Calculated properties

SiO2 α-cristobalite (101) with 4.9 Q3 silanols per nm², subsequently modified by adding 3.7 HF per nm², recoil ejection of HF from the surface, kick to the intact HF along the outward normal, no covalent anchoring, F sitting 0.45 Å lower than the highest atom, cell area 1.63 nm², 0 K by r²SCAN molecular dynamics (remark: not checked against measurements; may be off, as the trajectory didn't conserve energy well; the threshold for a recoil of one of its atoms alone could be quite different) -> recoil threshold Eth, F removed as FH(OH2) 1.33 eV
initially clean Al(111) surface with Br at a coverage of 1.2 × 10¹⁴ cm⁻², recoil ejection of AlBr from the surface, entire AlBr fragment knocked perpendicularly away from the surface, initially held by 6 Al–Al bonds with its Al atom 2.37 Å lower than the highest atom, lateral cell area 0.83 nm², 0 K by r²SCAN molecular dynamics (remark: this method missed its lab check on differences between elements' cohesive energies; the threshold for a recoil of one of its atoms alone could be quite different) -> recoil energy at the ejection threshold 2.87 eV, recoil-threshold to frozen-atom-removal energy ratio 1.15
(10-10) surface of wurtzite ZnO, originally clean, then Cl-substituted (O replaced by 2 Cl, 0.7 per nm²), recoil ejection of ZnCl from the surface, outward-normal kick to the whole ZnCl group incl. shared ligands, 2 Zn-O, 1 Zn-Cl and 1 Cl-Zn bonds to the surface, Zn 1.71 Å below the highest atom, 1.34 nm² cell, 0 K by r²SCAN molecular dynamics (remark: not checked against measurements; may be off, as the trajectory didn't conserve energy well; the threshold for a recoil of one of its atoms alone could be quite different) -> recoil threshold Eth, Zn removed as ZnCl2 6.93 eV
initially clean Mo(110) surface with Br at a coverage of 3.6 × 10¹⁴ cm⁻², recoil ejection of Br from the surface, primary knock-on atom Br in the topmost position, 3 Br–Mo bonds to the slab, directed along the normal toward vacuum, 0.84 nm² cell, 0 K by r²SCAN molecular dynamics (remark: this method missed its lab check on differences between elements' cohesive energies; the fragment may still share charge with the slab where its flight was stopped) -> recoil energy at the ejection threshold 4.29 eV, recoil-threshold to frozen-atom-removal energy ratio 1.03
a-InGaZnO4 dosed with 1.7 HCl per nm², starting from the bare surface, recoil ejection of Cl from the surface, Cl coordinated to 1 Ga of the surface, topmost atom 0.61 Å higher, Cl kicked straight out along the normal, lateral cell area 1.16 nm², 0 K by r²SCAN molecular dynamics (remark: not checked against measurements; a learned potential made the glass) -> recoil energy at the ejection threshold 5.09 eV, recoil-threshold to frozen-atom-removal energy ratio 1.17
hydroxylated monoclinic HfO2(001), with 7.6 bridging OH per nm², then modified (OH replaced by Br: 3.8 per nm²), recoil ejection of HfBr from the surface, kick along the outward normal to the group HfBr as a whole with ligands that it shared with its neighbours, which has 5 Hf-O and 1 Br-Hf bonds to the surface and whose Hf lies 2.60 Å below the highest atom, 1.06 nm² cell at 0 K by r²SCAN molecular dynamics (remark: not checked against measurements; may be off, as the trajectory didn't conserve energy well; it passes close to another atom; the threshold for a recoil of one of its atoms alone could be quite different) -> recoil threshold Eth, Hf removed as HfBrO(OH) 11.6 eV
Si(111), with one H on each top Si atom, recoil ejection of SiH from the surface, kick 50° from the outward normal at a random open azimuth to the group SiH as a whole, which has 3 Si-Si bonds to the surface and whose Si lies 1.50 Å below the highest atom, 1.15 nm² cell at 0 K by r²SCAN molecular dynamics (remark: this method missed its lab check on differences between elements' cohesive energies; it passes close to another atom; a weaker kick sends it skimming sideways, and might free it in the end) -> recoil energy at the ejection threshold 10.0 eV, recoil-threshold to frozen-atom-removal energy ratio 1.44
initially bare Ge(100), with buckled dimers (p(2×2)), then modified (added F: 15.6 per nm²), recoil ejection of F from the surface, kick along the outward normal to the F atom, which has 1 F-Ge bond to the surface and is outermost, 1.28 nm² cell at 0 K by r²SCAN molecular dynamics (remark: this method missed its lab check on differences between elements' cohesive energies) -> recoil energy at the ejection threshold 6.41 eV, recoil-threshold to frozen-atom-removal energy ratio 1.27
AlN(10-10) with one NH2 on each top Al and one H on each top N, recoil ejection of H from the surface, 0.93 nm² slab at 0 K, outermost H launched along the outward normal, 1 bond to substrate N by r²SCAN molecular dynamics (remark: not checked against measurements) -> recoil energy at the ejection threshold 5.37 eV, recoil-threshold to frozen-atom-removal energy ratio 1.08
a-Al2O3 with OH (reconstructed) + 3.6 HCl nm⁻², recoil ejection of Cl from the surface, kick along the outward normal to the Cl atom, which has no covalent bonds to the surface and is outermost, 1.11 nm² cell at 0 K by r²SCAN molecular dynamics (remark: not checked against measurements; it's an ion on the surface but leaves neutral, so this includes moving an electron; a learned potential made the glass) -> recoil energy at the ejection threshold 6.64 eV, recoil-threshold to frozen-atom-removal energy ratio 1.21
W(110)-(2×1)-O, 0.5 ML O in threefold hollow sites, recoil ejection of O from the surface, outermost O atom held by 3 O-W bonds to the surface, recoil direction 25° from the outward normal with random open azimuth, 1.13 nm² cell, 0 K by r²SCAN molecular dynamics (remark: this method missed its lab check on differences between elements' cohesive energies) -> recoil energy at the ejection threshold 7.93 eV, recoil-threshold to frozen-atom-removal energy ratio 1.07